DFT results

(111) slab in vacuum with 5 cation layers cut from bulk rhombohedral HfO2 (space group R3), indexed on a 5.1 × 5.1 × 5.1 Å cell, in-plane lattice relaxed, with areas as cut, bare, faces named by its polarization as cut by r2SCAN+rVV10 (remark: not checked against measurements; the film left that phase as it relaxed, and what it became depends on the search) → surface excess energy per unit area relative to the parent crystal, averaged over both sides 1.236 J/m^2, ΔE_tot w.r.t. the bulk P21/c phase 528.9 meV per cation, ΔE_vac (P+ surface minus P− surface) -2.41 eV
an O vacancy near the interface of amorphous HfO2 on amorphous InGa3Zn2O8, 2.6 Å into the amorphous InGa3Zn2O8 from interface 2, total charge +1, reaction: H in the O vacancy → the vacancy + H on a nearby anion by r2SCAN + transition-state theory with a kT/h prefactor (remark: one path at one site in one model; the products have a lower arrangement; not checked against measurements) → common logarithm of the zero-point-corrected back-reaction rate in s⁻¹ at 125 °C 10.9, common logarithm of the zero-point-corrected back-reaction rate in s⁻¹ at 400 °C 11.9